a dielectric-dependent hybrid + SOC gives a BiScO$_3$/Ba$_{0.5}$Sr$_{0.5}$HfO$_3$ heterostructure (substrate: Ba$_{0.5}$Sr$_{0.5}$HfO$_3$(001)) (remark: this method failed a lab check: barrier for electrons) a conduction-band edge of Ba$_{0.5}$Sr$_{0.5}$HfO$_3$ above that of BiScO$_3$ of 1.589 eV.

r2SCAN+rVV10 predicts that orthorhombic MgGeN$_2$(100) with a cubic Pt(111) overlayer has a shortest nearest-neighbor distance across the interface of 2.10 angstrom and a dipole-induced potential shift at the interface of 1.32 eV.

r²SCAN predicts that Pd$_2$B on top of BP(001) has an interfacial energy of 0.90 J m⁻².

r2SCAN+rVV10 with HSE06 band edges predicts that a Ti(11-20) contact to single-layer antimonene (remark: the sheet didn't stay whole; this method failed a lab check: a barrier's change between two contacts, against spectra) has a Schottky barrier height for electrons of 1.239 eV and a Schottky barrier height for holes of 0.23 eV.

r2SCAN+rVV10 predicts that hexagonal BeO(11-20) with a hexagonal ZrB$_2$(10-11) overlayer has a shortest nearest-neighbor distance across the interface of 1.74 angstrom and a dipole-induced potential shift at the interface of 0.51 eV.

r2SCAN+rVV10 predicts that Ir(111) in contact with rutile-structured IrO$_2$(110) has an ideal work of separation of 2.38 J m⁻², a min(W$_{sep}$, 2γ_metal) of 2.38 J m⁻², a contact angle (CA) of 101 deg and an interfacial distance of 1.78 angstrom.

HSE06 + SOC predicts that In0.1875Ga0.8125P0.8125Sb0.1875/AlP0.8125Sb0.1875 on GaAs(001) has a conduction-band edge of AlP$_{0.8125}$Sb$_{0.1875}$ above that of In$_{0.1875}$Ga$_{0.8125}$P$_{0.8125}$Sb$_{0.1875}$ of -0.507 eV, a valence-band edge of In$_{0.1875}$Ga$_{0.8125}$P$_{0.8125}$Sb$_{0.1875}$ above that of AlP$_{0.8125}$Sb$_{0.1875}$ of 0.344 eV, a calculated energy gap of In$_{0.1875}$Ga$_{0.8125}$P$_{0.8125}$Sb$_{0.1875}$ of 1.684 eV and a calculated energy gap of AlP$_{0.8125}$Sb$_{0.1875}$ of 1.522 eV.

r2SCAN+rVV10 predicts that monoclinic Sc$_2$Si$_2$O$_7$(110) with a hexagonal MoP(10-10) overlayer (remark: this method failed a lab check: work of separation) has an ideal work of separation of 0.41 J m⁻².

r2SCAN+rVV10 gives Pa-3 PdAs2(100) on P63mc AlN(10-10) (remark: this method failed a lab check: work of separation) an ideal work of separation of 1.31 J m⁻².

r2SCAN with HSE06 band edges predicts that CoHf on amorphous HfO2 (remark: a learned potential made the glass; doubtful) has a Schottky barrier height for holes of 4.214 eV.

r²SCAN gives a crystalline Ir$_3$Al gate on amorphous Al$_2$O$_3$, with 7 interfacial O atoms per nm² (remark: a learned potential made the glass; this method failed its lab check) an eWF of 5.361 eV.

r2SCAN+rVV10 with HSE06 band edges gives Cu(111) in contact with X1 oxyorthosilicate-structured La$_2$SiO$_5$(100) a Schottky barrier height for electrons of 2.79 eV.